Calculated properties

Formula & Case & Functional & Remark & d$_{min}$(Ti-Cu) at the Ti solute [Å] & d$_{min}$(Ti-N) at the Ti solute [Å] & d$_{min}$(Ti-Al) at the Ti solute [Å] & Bader partial charge of the Ti impurity atom [e] & Local magnetic moment of the Ti solute from Hirshfeld analysis [Bohr magnetons] & Site volume of the Ti solute from Voronoi tessellation [Å^3] \\
\hline
Ti segregated to the coincidence interface between Cu(111) and Al-terminated wurtzite AlN(0001) & most stable site, solute coverage 1 atom per 0.72 nm², 13:9 coincidence cell, 13.9° rotation, AlN strained -2.2% and -2.2% & r2SCAN & an idealized interface, with no sites tried inside the AlN & 2.54 & 2.83 & 2.85 & 1.31 & 0.00 & 13.2 \\